Calculated properties

[DFT (PBEsol)] ScCrFeCoO6 (R3): magnetic moment = 0.8 μ_B/atom